[LDA against the same mixture] orthorhombic LaPt2Si (Cmcm), compare: mixture: LDA decomposition energy (compound minus competing-phase mixture) = -35 meV per atom
[LDA against the same mixture] GdGaAl (P-6m2), compare: mixture: LDA decomposition energy (compound minus competing-phase mixture) = 14 meV per atom
[LDA against the same mixture] orthorhombic YAcPdSe2S (Cmcm), compare: mixture: LDA decomposition energy (compound minus competing-phase mixture) = -59 meV per atom
[LDA against the same mixture] LiRhSiO4 (Imma), compare: mixture: LDA decomposition energy (compound minus competing-phase mixture) = -3 meV per atom
[LDA against the same mixture] tetragonal LaIrSi3 (I4mm), compare: mixture: LDA decomposition energy (compound minus competing-phase mixture) = -88 meV per atom
[LDA against the same mixture] Rb2CoS3 (C2/m), compare: mixture: LDA decomposition energy (compound minus competing-phase mixture) = 81 meV per atom
[LDA against the same mixture] KOH·2H2O (P4mm), compare: mixture: LDA decomposition energy (compound minus competing-phase mixture) = 9 meV per atom
[LDA against the same mixture] TiTa4N5 (P63/mmc), compare: mixture: LDA decomposition energy (compound minus competing-phase mixture) = 18 meV per atom
[LDA against the same mixture] trigonal CrB3P5 (P3m1), compare: mixture: LDA decomposition energy (compound minus competing-phase mixture) = 37 meV per atom
[LDA against the same mixture] L21 ScNi2Ga, compare: mixture: LDA decomposition energy (compound minus competing-phase mixture) = 14 meV per atom
[LDA against the same mixture] trigonal Ba2LaAl2NbO9 (P-3m1), compare: mixture: LDA decomposition energy (compound minus competing-phase mixture) = 9 meV per atom
[LDA against the same mixture] rhombohedral Y2RuZn3 (R-3m), compare: mixture: LDA decomposition energy (compound minus competing-phase mixture) = -3 meV per atom
[LDA against the same mixture] Rb2CaH4 (I4/mmm), compare: mixture: LDA decomposition energy (compound minus competing-phase mixture) = 30 meV per atom
[LDA against the same mixture] BeAl2C2 (Pnma), compare: mixture: LDA decomposition energy (compound minus competing-phase mixture) = 34 meV per atom
[LDA against the same mixture] Zr2Ni3Si (P63/mmc), compare: mixture: LDA decomposition energy (compound minus competing-phase mixture) = 44 meV per atom
[LDA against the same mixture] rhombohedral Au3AsSe3 (R3c), compare: mixture: LDA decomposition energy (compound minus competing-phase mixture) = 60 meV per atom
[LDA against the same mixture] ScP2 (P21/c), compare: mixture: LDA decomposition energy (compound minus competing-phase mixture) = -1 meV per atom
[LDA against the same mixture] tetragonal NbNTe (P4/nmm), compare: mixture: LDA decomposition energy (compound minus competing-phase mixture) = 245 meV per atom
[LDA against the same mixture] rhombohedral LuAlO3 (lutetium orthoaluminate) (R-3), compare: mixture: LDA decomposition energy (compound minus competing-phase mixture) = 30 meV per atom
[LDA against the same mixture] monoclinic KBaNbO4 (C2/m), compare: mixture: LDA decomposition energy (compound minus competing-phase mixture) = 61 meV per atom
[LDA against the same mixture] cubic Zr6Pt16Si7 (Fm-3m), compare: mixture: LDA decomposition energy (compound minus competing-phase mixture) = 42 meV per atom
[LDA against the same mixture] NaLuS2 (R-3m), compare: mixture: LDA decomposition energy (compound minus competing-phase mixture) = -166 meV per atom
[LDA against the same mixture] hexagonal SrCuSb (P6_3/mmc), compare: mixture: LDA decomposition energy (compound minus competing-phase mixture) = -60 meV per atom
[LDA against the same mixture] monoclinic ordered Cs0.2Rb0.8F (C2/m), compare: mixture: LDA decomposition energy (compound minus competing-phase mixture) = 48 meV per atom
[LDA against the same mixture] hexagonal ZrTa2B6 (P6_3/mmc), compare: mixture: LDA decomposition energy (compound minus competing-phase mixture) = 9 meV per atom
[LDA against the same mixture] Li2Cu2Co5O10 (P-3m1), compare: mixture: LDA decomposition energy (compound minus competing-phase mixture) = 33 meV per atom
[LDA against the same mixture] NbCoAs (Pnma), compare: mixture: LDA decomposition energy (compound minus competing-phase mixture) = -125 meV per atom
[LDA against the same mixture] tetragonal Mg5Ir2Pt (I4_1/amd), compare: mixture: LDA decomposition energy (compound minus competing-phase mixture) = 32 meV per atom
[LDA against the same mixture] rhombohedral NaBiGe2O6 (R3), compare: mixture: LDA decomposition energy (compound minus competing-phase mixture) = 66 meV per atom
[LDA against the same mixture] Na3La3Mo20S46 (P1), compare: mixture: LDA decomposition energy (compound minus competing-phase mixture) = 31 meV per atom
[LDA against the same mixture] tetragonal TlPb2CmTe4 (I4/mmm), compare: mixture: LDA decomposition energy (compound minus competing-phase mixture) = 37 meV per atom
[LDA against the same mixture] tetragonal Ta4MoC5 (I4/m), compare: mixture: LDA decomposition energy (compound minus competing-phase mixture) = 60 meV per atom